Computed values

According to ωB97M-V/SMD//B3LYP-D4, F⁻-mediated Si–N bond scission in aqueous solution at a SiF-NH vertex of the Si4(NH)6 cage (silicon nitride cluster model, H on the other vertices) (3 additional explicit water molecules, 1 M etchant, associative mechanism) (remark: this method missed its lab check) has an electronic energy of the third intermediate relative to the separated reactants (adduct) of -35.1 kJ/mol.
At the hybrid DFT (HSE06) level, C on O's site next to Sn on Hf's site in monoclinic HfO2 [P21/c] (on the O site with 4 Hf neighbours at a mean 2.20 Å, net spin 1 μB at charge -1 and 0 μB at charge -2) (remark: one charge is never the lowest (negative U)) shows a transition level above valence band (-1/-2) of 3.02 eV and a transition level below conduction band (-1/-2) of 2.70 eV.
At the G0W0@ωB97X-D3(BJ)//ωB97X-D3(BJ) level, gaseous ZrClBr3 (name: tribromochlorozirconium) (remark: not checked against measurements) shows a binding energy of occupied level 1 (counted from the highest, with levels of like energy grouped) of 11.1 eV, a binding energy of occupied level 2 (counted from the highest, with levels of like energy grouped) of 11.9 eV, a binding energy of occupied level 3 (counted from the highest, with levels of like energy grouped) of 12.4 eV, a binding energy of occupied level 4 (counted from the highest, with levels of like energy grouped) of 12.8 eV, a binding energy of occupied level 5 (counted from the highest, with levels of like energy grouped) of 12.8 eV and a binding energy of occupied level 6 (counted from the highest, with levels of like energy grouped) of 13.5 eV.
At the DFT (r2SCAN) level, an yttrium-on-aluminum substitution next to a carbon-on-aluminum substitution in sapphire (Al2O3) (charge +2, C1 symmetry, local vibrational mode: the highest of 3) (remark: its lab check passed, but had no case like this) shows an isotope shift of the harmonic wavenumber (¹³C in place of ¹²C at the defect's C) of -41.9 cm-1.
At the DFT (r2SCAN) level, an O atom (bonded to 2 Ga and 1 Zn; 3.20 Å from the defect) at an O vacancy holding one H (charge -1; as H on metal; the missing O was bonded to 2 Ga and 1 Zn; nearest metals Ga at 1.7 Å, Ga at 2.0 Å, Zn at 2.2 Å, Ga at 3.6 Å and Ga at 3.6 Å) in amorphous ternary oxide containing gallium and zinc in a mole ratio of 1 to 1 (remark: not checked against measurements; a learned potential made the glass; metals trap two of the electrons; without the cell's charged background, about 0.2 eV higher per unit of positive charge; with the core hole its sign may differ) shows an initial-state O 1s binding-energy shift (relative to its element's mean in the defect-free film) of -0.32 eV and an initial-state O 1s binding-energy shift (relative to the same atom without the defect) of -0.43 eV.
At the LAK on r2SCAN geometries level, bulk SiGe (F-43m) in which 3.12% of the silicon sites are occupied by zinc (impurity density 7.3×10²⁰ cm⁻³) (ordered alloy phase, periodic dopants in the neutral charge state, undoped r2SCAN lattice vectors, spin-orbit effects omitted) (remark: the same calculation in HSE06 missed its lab check) shows a calculated change in the band gap (undoped host with as many holes in jellium) of 0.030 eV, an optical effective mass (undoped host with as many holes in jellium) of 0.365 m_e and a unscreened plasma energy (undoped host with as many holes in jellium) of 2.35 eV.
According to DFT (r2SCAN), a monovacancy next to substitutional aluminum in diamond-cubic Ge [Fd-3m] (most favourable atomic arrangement for each defect charge) has a lowest principal value of the elastic dipole (positive if it expands the crystal) (charge -2, Fermi level at the valence band top) of -24.5 eV, a middle principal value of the elastic dipole (positive if it expands the crystal) (charge -2, Fermi level at the valence band top) of -8.6 eV and a highest principal value of the elastic dipole (positive if it expands the crystal) (charge -2, Fermi level at the valence band top) of -3.2 eV.
At the RPBE level, diffusion of the pair of substitutional Zn and a vacancy on Ru sites along the Σ3 (111)[1-10] symmetric tilt grain boundary in CsCl-type RuAl (remark: not checked against measurements) shows a segregation energy from the same defect in bulk RuAl (negative if bound) of -0.99 eV.
According to DFT (r2SCAN), Mn-substituted 4H-SiC (P63mc, 6.25% of C atoms replaced, dopant density 3.0×10²¹ cm⁻³) (periodic array of neutral dopants, site beside 4 Si (hexagonal), at the undoped r2SCAN lattice, a competing form, site symmetry 3m) (remark: not checked against measurements) has an energy relative to the preferred form with site symmetry m of 0.25 eV, a mean nearest-neighbor distance of Mn of 2.312 Å, a shortest nearest-neighbor distance of Mn of 2.067 Å, a longest nearest-neighbor distance of Mn of 3.049 Å, a displacement of Mn from the lattice site of 1.29 Å and a magnetic moment per dopant of 1 μB.
According to PBE0-D3(BJ)//ωB97X-D3(BJ), the protolytic elimination of HF from SiF3OH + H2O to form SiF2(OH)2 in the gas phase (remark: the same calculation in ωB97M-V missed its lab check on activation energies) has an activation enthalpy at 298 K (from separated reactants, singlet path) of 83.9 kJ/mol.
At the hybrid DFT (HSE06) level, a titanium-on-silicon substitution next to a silicon antisite on the carbon site in 4H-SiC [P63mc] (4H polytype, charge -1, spin 1/2, on the quasi-cubic site of C and the quasi-cubic site of Si, about Cs symmetry, nucleus: Si with 3 Si at 2.17 Å and 1 Ti at 2.35 Å, part of the defect, 2.35 Å from the atom with the most spin) (remark: the isotropic part lacks core polarization) shows a principal ²⁹Si hyperfine value (smallest in size) of 27.2 MHz, a principal ²⁹Si hyperfine value (middle in size) of 28.0 MHz and a principal ²⁹Si hyperfine value (largest in size) of 28.9 MHz.
At the HISS level, Ga_As defect near the interface between Al2O3 and As-terminated GaAs(001) (9.4 Å into the GaAs from interface 2, the lower As-terminated (001) face of GaAs against Al2O3, at a site bonded to 4 Ga) (remark: one site in one model; shallow levels aren't counted) shows a stable charge with the Fermi level at the VBM of GaAs of 1 e and a stable charge with the Fermi level at the CBM of GaAs of -2 e.